crystal  space group  method  heat of formation [eV/atom]
CoMgNi  Cmcm, #63  r²SCAN  -0.07
W31Zn  Fm-3m, #225  r²SCAN  0.04
As2Ga2Sr  P2/m, #10  r2SCAN+rVV10  -0.79
TlSrAsO4  P212121  r²SCAN  -2.00
La2N3W  C2/m, #12  r²SCAN  -1.30
B16Ni8O48SiSn7  R-3, #148  r2SCAN+U  -2.23
Li4O8Sn3  P4_132, #213  r²SCAN  -1.97
AsCdP  Pna2_1, #33  r²SCAN  -0.15
Mn3Se6W  R3, #146  r²SCAN  -0.60
HfN2Ti2  Immm, #71  r²SCAN  -1.68
CuIn2PSe2  I-4m2  r2SCAN+rVV10  -0.47
Hf3N2O3  Cmcm, #63  r²SCAN  -2.99
Cs3CuS2  R-3c  r2SCAN+rVV10  -1.10
IKSe2Tl4  I4/mcm, #140  r2SCAN+rVV10  -0.72
Cu3PS4  Pmn2_1, #31  r2SCAN+rVV10  -0.38
O6Sr3W  P2_1/c, #14  r2SCAN+rVV10  -3.04